the reaction CH$_2$CHCHO* + O* → CH$_2$CHCO* + OH* on the Rh(111) surface was studied in r2SCAN+rVV10//rev-vdW-DF2 (remark: the same calculation in rev-vdW-DF2 missed its lab check; the slab's lower magnetic state isn't used), where its E$_{act}$ vs. separately adsorbed reactants equals 1.65 eV.